Simulation summary

Compound & Theory & Remark & Fragmentation energy at 0 K [eV] \\
\hline
gas-phase dissociation SiH(NHMe)⁺ → SiH⁺ + NHMe & ωB97M-V//ωB97X-D3(BJ) & not checked against measurements & 3.81 \\
AlHF⁻ formation by gas-phase elimination of atomic Cl from AlHFCl⁻ & ωB97M-V//ωB97X-D3(BJ) & not checked against measurements & 4.40 \\